Calculated properties

Crystal & Symmetry & Case & Functional & Result \\
\hline
CsRu(NH3)6(ClO4)2Cl2 & R-3 & 99Ru Mössbauer spectrum & r2SCAN+rVV10 & Ru Mössbauer isomer shift with respect to ruthenium metal -0.39 mm/s; e²qQ for Ru 1.78 mm/s; zz component of the Ru electric-field-gradient tensor in its principal axis system 23.0 ×10²¹ V/m²; EFG asymmetry parameter η at the Ru site 0.00 \\
MgMnO$_2$ & Fd$\bar{3}$m & - & hybrid DFT (HSE06) & computed E$_{gap}$ 3.58 eV \\